With AM05, we obtain for the CsKNa₂Te₂(101̄0) surface (P3̄m1) (18.5 Å thick film) an electron affinity (EA) of 2.19 eV.
With mBEEF, we obtain for HgZnSeTe (P3m1) a theoretical ε(lowest unoccupied) − ε(highest occupied) of 0.000 eV.
Calculations on In at the Au position in TiAu₄ (C2/m) (1 out of 24) with WC (remark: doubtful: it includes the strain energy of another functional's geometry) yield a ΔE_sub of 0.65 eV.
With r2SCAN, we obtain for Pd at the Pt position (8-fold site) in LaPt₄Ga₆ (P6̄m2) (1 out of 12) a ΔE_sub of 0.44 eV.
With rVV10, we obtain for a sheet of W3Mo2S7Se3 (Cm) (1 layer) (remark: doubtful) an IP of 5.50 eV.
With PBEsol, we obtain for Lu at the In position in CsCl-type PdIn (1 out of 16) a density of states within about 0.4 eV of the Fermi energy of 0.349 states/eV per atom.
Calculations on a neutral Ta-on-Nb antisite defect in TaNb₄Si₃ (C2/c) (supercell of 32 atoms) with SOGGA yield a density of states within about 0.4 eV of the Fermi energy of 0.556 states/eV per atom.
With N12, we obtain for the Hf₂TaNbGe₂(001) surface (Immm) (22.0 Å thick film) (remark: doubtful: it includes the strain energy of another functional's geometry) a surface energy per unit area of 2.10 J m⁻².
With MS-PBEl, we obtain for Mo at the Cu position in Cu₃AsS₄ (P4̄3m) (1 out of 12) a density of states within about 0.4 eV of the Fermi energy of 0.349 states/eV per atom.
With SOGGA, we obtain for ScZrCu₄Ga₂ (P6̄m2) a density of states within about 0.4 eV of the Fermi energy of 0.457 states/eV per atom.
With PBEsol, we obtain for MgPb₂Sn₃Te₆ (C2/m) a length of lattice vector a of 19.35 Å, a lattice parameter b of 4.452 Å, a cell parameter along the c axis of 8.910 Å and an angle β between the conventional lattice vectors a and c of 103.1 °.
Calculations on Mn at the Ti position (3-fold site) in 413 MAX phase Ti₄AlN₃ (12.5% Mn-doped) with PBEsol yield a length of lattice vector a of 2.957 Å, a cell parameter along the c axis of 22.85 Å, an average distance from the impurity site to the 3 nearest atoms of 1.874 Å and a relative change in volume per atom of -2.298 %.
Calculations on a sheet of Ta2Cr2O11 (R-3m) (1 layer) with r2SCAN+rVV10 yield an electron affinity (EA) of 6.45 eV.
Calculations on Pd₅Sn (R32) with PBEsol yield a density of states within about 0.2 eV of the Fermi energy of 0.634 states/eV per atom, a GH of 51.45 GPa, an isotropic Young's modulus in the Voigt–Reuss–Hill (VRH) scheme of 141.5 GPa, an elastic stiffness coefficient c11 of 271.3 GPa, an elastic stiffness coefficient c12 of 167.4 GPa and an elastic stiffness coefficient c13 of 131.8 GPa.
Calculations on Cu at the Zn position in Ba₂ZnNAs (P2₁/m) (1 out of 8) with HSE06 (remark: doubtful) yield a ΔE_sub of 1.27 eV.
Calculations on S at the N position (site 1 of 2) in Ti₈CN₃ (P4̄m2) (1 out of 6) with LAK (remark: doubtful: it includes the strain energy of another functional's geometry) yield a ΔE_sub of 2.45 eV.
Calculations on the (11-20) surface of Rb2NaMnH6 (P-3m1) (5.9 Å film) with TASK (remark: doubtful) yield a workfunction of 1.10 eV.
Calculations on the Mg₃IrCu(100) surface (Cmcm) (8.9 Å thick film) with r2SCAN+SOC yield a workfunction of 3.75 eV.
With LDA, we obtain for W substituting for Cu in stannite Cu2CdSnSe4 (I-42m) (1 in 8) (remark: doubtful: it includes the strain energy of another functional's geometry) a ΔE_sub of 3.17 eV.
Calculations on Ga substituting for In (site 3 of 5) in In8PAs7 (Amm2) (1 in 16) with evGW0@r2SCAN yield a theoretical maximum gap around the Fermi energy of 0.321 eV and a theoretical ε(lowest unoccupied) − ε(highest occupied) of 0.321 eV.
Calculations on a neutral Ga monovacancy (12-fold site) in BaNi₄Ga₆ (P6̄m2) (relative to the pure elements, supercell of 33 atoms) with AM05 (remark: doubtful: it includes the strain energy of another functional's geometry) yield a formation enthalpy of 1.77 eV.
With r2SCAN, we obtain for ScMn2Al5 (I4/mmm) a density of states within about 0.2 eV of the Fermi energy of 0.432 states/eV per atom, a spin polarisation near the Fermi level of -23.21 % and a largest local magnetic moment (spin contribution) of 3.171 Bohr magnetons.
With HSE06, we obtain for TaNbMoP₃ (Amm2) a density of states within about 0.4 eV of the Fermi energy of 0.225 states/eV per atom.
With HSE12, we obtain for NbWC₂ (Imm2) a density of states within about 0.4 eV of the Fermi energy of 0.402 states/eV per atom.
With PBE0, we obtain for Se substituting for Te (site 5 of 5) in Bi2Sb2STe5 (Cm) (1 in 15) a theoretical maximum gap around the Fermi energy of 1.422 eV and a theoretical ε(lowest unoccupied) − ε(highest occupied) of 1.422 eV.
With r2SCAN, we obtain for the Sr₅Ca(110) surface (P4/mmm) (13.1 Å thick film) a density of states within about 0.2 eV of the Fermi energy of 1.457 states/eV per atom.
With PBEsol+DMFT, we obtain for ScTiCo₂ (P4/mmm) a largest screened d-shell local moment in the paramagnetic phase of 0.365 Bohr magnetons, a largest equal-time local magnetic moment of any d shell of 1.615 Bohr magnetons and a m*/m_band of 1.647.
With AM05, we obtain for W at the Ta position in K₃ScTa₂O₉ (P3̄m1) (1 out of 6) a density of states within about 0.4 eV of the Fermi energy of 0.508 states/eV per atom.
Calculations on Pb at the Zr position (site 2 of 2) in SrHfZr₂N₄ (R3m) (1 out of 8) with vdW-DF3-opt1 (remark: doubtful: it includes the strain energy of another functional's geometry) yield a ΔE_sub of 6.77 eV.
With r2SCAN, we obtain for a neutral Ti-on-Mg antisite in MgTi4N5 (Immm) (50-atom cell) a mean outward NN displacement Δr around the defect of -0.036 Å and a largest displacement magnitude among host-lattice atoms of 0.053 Å.
Calculations on SrCa₂Cu₃O₆ (C2/m) with r2SCAN yield a polycrystalline shear wave velocity of 3.762 km s⁻¹ and a θD^el of 541.7 K.
With r2SCAN, we obtain for LiWF₆ (Fm3̄m) (remark: doubtful: the average over energy may be far from the value at the Fermi level itself, and can even change the other way) a density of states within about 0.4 eV of the Fermi energy of 0.982 states/eV per atom.